DFT results

Q: What does r2SCAN+rVV10 give for a regular Hf-O bond near the interface of HfO2 on Ge(001) (1.8 Å into the amorphous HfO2 from interface 1, the upper (001) face of Ge against HfO2, total charge 0, reaction: among the atoms of Hf-O + HF, a step that breaks O-Hf, O-Hf, O-Hf, O-Hf, Hf-O and O-H and forms O-Hf and O-H) (remark: one path at one site in one model; not checked against measurements)?
A: The reaction energy ΔEr (EFS − EIS) is -0.54 eV.

Task: estimate the RPBE result for a silicon dangling bond with two O back-bonds and one Si back-bond near the SiO₂/Si(001) interface (model no. 2) (0.9 Å into the amorphous SiO2 from interface 1, total charge 0, reaction: Si-F → bare Si + F in a nearby bond) (remark: one path at one site in one model; the end is hardly a minimum; not checked against measurements).
Answer: reaction energy ΔEr (EFS − EIS) 3.11 eV